Computed values

When TiSi3O8 (R-3m, rhombohedral) (R-3m order with 50% unlike pairs) is calculated with DFT (PBE), the ΔE relative to the R3m ordered structure (50% unlike pairs) is 0.055 meV per atom.